Calculated properties

* near-interface O vacancy in SiO2/Si(001), 0.0 Å into the Si from interface 1, total charge 0, reaction: among the atoms of Si-Si + HCl, a step that breaks Si-Si and Cl-H and forms Si-H, Si-H and Si-Cl: r²SCAN+rVV10 (remark: one path at one site in one model; not checked against measurements) reaction energy, ΔE 0.56 eV